Simulation summary

Within DFT-LDA, the (11-20) surface of BaAgZn2 [R3m] (9.0 Å film) is found to have an electronic DOS in a window of about ±0.2 eV centered on the Fermi energy of 0.764 states/eV per atom.